Calculations on Sr3LaCu4O8 in Pmc21 with DFT-r2SCAN yield a volume of 13.8 Å³/atom.